Calculated properties

At the PBE level, Cl substituting for S (next to 1 Ta and 2 W) in a sheet of TaWS4 (12.5% Cl) (remark: doubtful) shows an electron work function of 5.6 eV.
According to WC, GaAl₅N₆(101̄0) (No. 157) (9.4 Å film) has a calculated E_g (direct) of 2.901 eV.
According to PBEsol, Ti substituting for Hf in HfVO4 (Cmmm) (1 in 4) has a cell length a of 6.496 Å, a unit-cell edge length b of 6.564 Å, a c-axis length of 3.024 Å, a mean dopant-site bond length (CN = 6) of 1.959 Å and a ΔV/V (per-atom volumes) of -2.314 %.
At the PBEsol level, Al₄AsP₃O₁₆ (No. 82) shows a m_e* of 0.77 m₀.
According to PBEsol, a neutral O vacancy (next to 1 Co, 2 Fe and 3 Li) in Li3FeCo2O6 (C2/m) (36-atom cell) has an electronic density of states near the Fermi level (within about 0.4 eV) of 0.278 states/eV per atom, a spin polarization P close to the Fermi level of -4.83 %, a net spin magnetic moment per cell of 12.4 Bohr magnetons and a largest on-site spin moment of 3.605 Bohr magnetons.
According to optB88-vdW, a sheet of TiS₃ (No. 11) (2 layers) has an ionization potential (IP) of 5.7 eV.
According to PBEsol, InGa₃Al₄P₆As₂ (No. 6) has a crystallographic density D_x of 3.704 g/cm³, a mean nearest-neighbour (NN) spacing of 2.379 Å, a cell length a of 6.816 Å, a unit-cell edge length b of 3.930 Å, a c-axis length of 13.04 Å and a lattice parameter β (conventional cell) of 99.99 degrees.
At the PET-OMat-S (machine-learned potential) level, Pt2Mo-type VNi₂(0 0 1) (No. 71) (18.8 Å film) shows a γ_surf of 2.5 J/m^2.
At the LDA level, W₃Mo(0 1 0) (No. 65) (6.7 Å film) shows an electron work function of 5.0 eV.
According to PBEsol, Cs₂FI(112̄0) (No. 166) (4.8 Å film) has a γ_surf of 0.1 J/m^2.
At the BLYP level, the neutral Sn self-interstitial in AuSn₂ (No. 225) (24-atom cell, Sn-rich) (remark: doubtful: it includes the strain energy of another functional's geometry) shows an energy of formation of 3.3 eV.
At the r²SCAN level, C14 YOs₂ shows an average volume per atom of 18 Å³/atom.
At the PW91 level, a neutral Sn antisite on the Si site (site 3 of 3) in SnSiC₂ (No. 156) (36-atom cell, from the pure elements) (remark: doubtful: it includes the strain energy of another functional's geometry) shows an energy of formation of 1.7 eV.
At the PBEsol level, the (0001) surface of WSiGe (P3212) (11.1 Å film) shows an electron work function of 4.4 eV.
At the r²SCAN level, LiTiO₂ (No. 141) shows a cell length a of 4.047 Å, a c-axis length of 8.427 Å, a crystallographic density D_x of 4.178 g/cm³, a mean nearest-neighbour (NN) spacing of 2.023 Å and a shortest interatomic distance d_min of 2.023 Å. When LiTiO2 (Fm-3m) is measured, the density is 3.8 g/cm³ (powder, cubic, disordered Li and Ti).
According to PBE, LaTiO₃ (No. 140) has an electronic density of states near the Fermi level (within about 0.4 eV) of 0.478 states/eV per atom.